With PBEsol (partly with r2SCAN force constants) + T-matrix and Boltzmann transport, we obtain for Fe(i) in wurtzite ZnO (P63mc) (orientation-averaged, defect charge +2, spin moment 4 μB, neglecting scattering by free electrons and holes) (remark: the same calculation in r2SCAN missed its lab check on dopants that give free carriers; the defect's scattering is probably a little low; leaves out scattering by the defect's spin or reorientation; sensitive to a small gap between the defect's levels) a defect concentration for a 10% reduction in lattice thermal conductivity at room temperature of 1e+19 cm^-3 and a defect concentration for a 50% reduction in lattice thermal conductivity at room temperature of 1.5e+20 cm^-3.
With r2SCAN + T-matrix and Boltzmann transport, we obtain for Cl(C) in 4H-SiC (P63mc) (4H phase, C h-site, charge q = 0, 1 unpaired spin, isotropic average) (remark: this method missed its lab check; leaves out scattering by the defect's spin or reorientation) a defect concentration for a 10% reduction in lattice thermal conductivity at room temperature of 5.2e+18 cm^-3 and a defect concentration for a 50% reduction in lattice thermal conductivity at room temperature of 1.1e+20 cm^-3.
With HSE06 (partly with r2SCAN force constants) + T-matrix and Boltzmann transport, we obtain for W on C's site in C (Fd-3m) (charge -1, 1 unpaired electron, no free-carrier scattering) (remark: the same calculation in r2SCAN missed its lab check on dopants that give free carriers; leaves out scattering by the defect's spin or reorientation; rough, as its electronic state depends on the k-points; the force constants are rough) a defect concentration for a 10% reduction in lattice thermal conductivity at room temperature of 9.3e+17 cm^-3 and a defect concentration for a 50% reduction in lattice thermal conductivity at room temperature of 1.3e+19 cm^-3.
With HSE06 (partly with r2SCAN force constants) + T-matrix and Boltzmann transport, we obtain for Zn(i) in corundum-type Ga2O3 (defects of charge +2, no scattering by free electrons or holes, mean over crystal directions) (remark: the same calculation in r2SCAN missed its lab check on dopants that give free carriers; the defect's scattering is probably a little low) a defect concentration for a 10% reduction in lattice thermal conductivity at room temperature of 4.1e+19 cm^-3 and a defect concentration for a 50% reduction in lattice thermal conductivity at room temperature of 7.4e+20 cm^-3.
With PBEsol (partly with r2SCAN force constants) + T-matrix and Boltzmann transport, we obtain for H(O) in alpha-Al2O3 (R-3c) (q = -2, S = 1/2, H relaxed into an interstitial-vacancy-like geometry, no electron-phonon scattering, orientational average) (remark: the same calculation in r2SCAN missed its lab check on dopants that give free carriers; the defect's scattering is probably a little low; leaves out scattering by the defect's spin or reorientation) a defect concentration for a 10% reduction in lattice thermal conductivity at room temperature of 1.4e+19 cm^-3 and a defect concentration for a 50% reduction in lattice thermal conductivity at room temperature of 2e+20 cm^-3.
Calculations on Zn(i) in beta-Si3N4 (direction-averaged value for charge-neutral defects) with PBEsol (partly with r2SCAN force constants) + T-matrix and Boltzmann transport (remark: the same calculation in r2SCAN missed its lab check; this method makes the pure crystal's conductivity far too high; a defect's relative effect may be much too large; rough, as an atom is too loosely held to be harmonic) yield a defect concentration for a 10% reduction in lattice thermal conductivity at room temperature of 1.1e+19 cm^-3 and a defect concentration for a 50% reduction in lattice thermal conductivity at room temperature of 1.6e+20 cm^-3.
Calculations on H(Te) in ZnTe (F-43m) (charge state +1, H relaxed off-center, resembling an interstitial–vacancy pair, free-carrier scattering neglected) with PBEsol (partly with r2SCAN force constants) + T-matrix and Boltzmann transport (remark: the same calculation in r2SCAN missed its lab check on dopants that give free carriers; the defect's scattering is probably a little low) yield a defect concentration for a 10% reduction in lattice thermal conductivity at room temperature of 2.5e+18 cm^-3 and a defect concentration for a 50% reduction in lattice thermal conductivity at room temperature of 3.5e+19 cm^-3.
Calculations on Hf(B) in zinc blende BAs (charge state -1, Hf relaxed off-center, resembling an interstitial–vacancy pair, free-carrier scattering neglected) with HSE06 (partly with r2SCAN force constants) + T-matrix and Boltzmann transport (remark: the same calculation in r2SCAN missed its lab check on dopants that give free carriers; may not be converged in the phonon mesh; rough, as its electronic state depends on the k-points; rough, as a distortion around the defect is nearly unstable) yield a defect concentration for a 10% reduction in lattice thermal conductivity at room temperature of 1.4e+17 cm^-3 and a defect concentration for a 50% reduction in lattice thermal conductivity at room temperature of 1.4e+18 cm^-3.
Calculations on Ce(Zn) in ZnInGaO4 (R3m) (ordered cell, q = +2, no phonon-electron scattering, isotropic average) with r2SCAN + T-matrix and Boltzmann transport (remark: this method missed its lab check on dopants that give free carriers; the defect's scattering is probably a little low; the real, disordered material conducts heat much less well) yield a defect concentration for a 10% reduction in lattice thermal conductivity at room temperature of 7.3e+18 cm^-3 and a defect concentration for a 50% reduction in lattice thermal conductivity at room temperature of 1.7e+20 cm^-3.
With PBEsol (partly with r2SCAN force constants) + T-matrix and Boltzmann transport, we obtain for H(P) in zinc blende BP (F-43m) (defect charge -1, spin moment 1 μB, off-site H configuration, scattering by free carriers excluded) (remark: the same calculation in r2SCAN missed its lab check on dopants that give free carriers; leaves out scattering by the defect's spin or reorientation; from a small supercell, whose images affect the defect strongly) a defect concentration for a 10% reduction in lattice thermal conductivity at room temperature of 1.1e+18 cm^-3 and a defect concentration for a 50% reduction in lattice thermal conductivity at room temperature of 1.9e+19 cm^-3.
With PBEsol (partly with r2SCAN force constants) + T-matrix and Boltzmann transport, we obtain for As(Mg) in periclase (MgO) (charge state q = 0, spin S = 1/2) (remark: the same calculation in r2SCAN missed its lab check; leaves out scattering by the defect's spin or reorientation) a defect concentration for a 10% reduction in lattice thermal conductivity at room temperature of 1.6e+19 cm^-3 and a defect concentration for a 50% reduction in lattice thermal conductivity at room temperature of 2.4e+20 cm^-3.
Calculations on As(O) in bromellite (BeO) (uncharged defect with 1 unpaired spin, mean over directions) with HSE06 (partly with r2SCAN force constants) + T-matrix and Boltzmann transport (remark: the same calculation in r2SCAN missed its lab check; leaves out scattering by the defect's spin or reorientation; from a small supercell, whose images affect the defect strongly) yield a defect concentration for a 10% reduction in lattice thermal conductivity at room temperature of 3.7e+18 cm^-3 and a defect concentration for a 50% reduction in lattice thermal conductivity at room temperature of 4.3e+19 cm^-3.